compound & case & functional & remark & initial-state Ga 1s binding-energy shift (relative to its element's mean in the defect-free film) [eV] & initial-state Ga 1s binding-energy shift (relative to the same atom without the defect) [eV] \\
\hline
a-InGaZnO4 (cooling rate 270 K/ps) & Ga atom (bonded to 4 O; to 5 O without the defect; 2.32 Å from the defect) at an O vacancy (charge +2; the missing O was bonded to 3 In and 1 Ga; nearest metals In at 2.2 Å, In at 2.3 Å, Ga at 2.3 Å, In at 2.7 Å and In at 3.4 Å) & DFT (r2SCAN) & not checked against measurements; a learned potential made the glass; the structure isn't a minimum in HSE06; without the cell's charged background, about 0.2 eV higher per unit of positive charge; with the core hole its sign may differ & 0.56 & 0.58 \\